Computed values

DFT (r2SCAN) run on Cs2K3ClI4 (Immm) (remark: doubtful: the cell and its end members may not have kept one structure) finished: mixing energy relative to Cs₅ClI₄ and K₅ClI₄ in the Immm structure = 15.80 meV atom⁻¹
WC run on Hf₂InN (R3̄m) finished: calculated VBM–CBM gap = 0.00 eV
DFT (r2SCAN) run on Mo₃CuAl₂ (P2/m) finished: Mo-site bond length averaged over the 12 nearest neighbours = 2.753 Å
DFT (r2SCAN) run on MgPd5 (Cmmm) finished: longest Pd–X distance (X = first-shell neighbor) = 2.800 Å
DFT (r2SCAN) run on V₆Mo (R3̄), +1.5% biaxial strain in the (0001) plane (remark: doubtful: two programs disagree under PBEsol) finished: shortest V–neighbor distance in the first coordination shell = 2.568 Å
DFT-PBEsol run on Ba3Mg2Cu2P4 (P-3m1) finished: lowest optical-branch frequency at the BZ center (negative for an imaginary mode) = 52.41 1/cm
hybrid DFT (HSE06) run on LaZnPO (R3̄m), -4.5% uniaxial strain along [11-20] finished: lowest optical-branch frequency at the BZ center (negative for an imaginary mode) = 77.93 1/cm
HISS run on TiGe (P213) (remark: without LO-TO splitting) finished: ω_max(Γ) = 316 1/cm
BEEF-vdW run on Ti₆SeO₅ (P6̄2m) finished: volume per atom = 11.2 Å3/atom
DFT (r2SCAN) run on Ta₃Mn₃Ir₃Al₂Tl (Imm2), -0.75% biaxial strain in the (001) plane finished: lowest optical-branch frequency at the BZ center (negative for an imaginary mode) = 96.57 1/cm
HISS run on Pb2ZnSeTe2 (I-4m2) finished: calculated minimum vertical band gap = 1.427 eV, hole effective mass (harmonic mean over directions) = 0.506 m_e
r2SCAN+D3(BJ) run on ordered ZrS₀.₅SeTe₀.₅ (Pm), +1.6% uniaxial strain along [001] finished: strain energy Es = 2.109 meV atom⁻¹, uniaxial tensile stress (negative in compression) = 1.587 GPa
DFT-PBEsol run on CsRbK2I4 (P2/m) (remark: without LO-TO splitting) finished: ω_max(Γ) = 112 1/cm
DFT (r2SCAN) run on Rb₂LaBiTe₄ (P2/m), on the lattice of Cs2LaBiTe4 finished: average nearest-neighbour interatomic distance = 3.377 Å, Rb-site bond length averaged over the 6 nearest neighbours = 3.816 Å
HISS run on SrAl₂GaGe (Imm2) finished: calculated VBM–CBM gap = 0.00 eV
DFT (r2SCAN) run on Ga₅AlPBi₅ (P3m1) finished: formation enthalpy = -0.01 eV atom⁻¹